Simulation summary

## monoclinic RbK3Mg2Sn2 [Pm]
HSE results
calculated min. direct gap: 0.77 eV
calculated band-gap energy (incl. SOC): 0.45 eV
calculated spin-orbit-corrected direct band-gap energy: 0.73 eV